DFT results

Task: estimate the DFT-PBEsol result for YGa2Sb [P4/mmm].
Answer: V/N 21.2 Å^3/atom

Task: estimate the MS-B86bl result for Rb2Cu2HfTe4 [C2/m] (remark: doubtful: it includes the strain energy of another functional's geometry).
Answer: formation energy from the elements -0.70 eV/atom

Task: estimate the DFT-PBEsol result for V2Ni5Pd5 [Pmmm].
Answer: V/N 12.5 Å^3/atom

Task: estimate the DFT-r2SCAN result for RbInI4O12 [C2] (-0.5% (001) biaxial strain) (remark: doubtful).
Answer: direction-averaged hole mass m_h (harmonic mean) 3.034 m₀